LiLa2RuO6 (space group P21/c), neutral La-on-Ru antisite, 40-atom cell / PBEsol+DMFT (remark: not the ground state) / largest persistent d-electron local moment in the paramagnet: 2.056 μB / highest instantaneous on-site magnetic moment of the d electrons: 2.456 μB
FrAsSe3 (space group P21), (100) surface, 19.8 Å film / DFT (r2SCAN) / valence band maximum below the vacuum level: 4.05 eV
(110) In3Pd2Mg2 surface (space group No. 12), 7.8 Å film / SCAN+rVV10 (remark: doubtful: it includes the strain energy of another functional's geometry) / surface energy per unit area: 0.95 J m⁻²
(110) Fe2NbTi3 surface (space group No. 123), 6.2 Å film / MGGAC / work function: 4.37 eV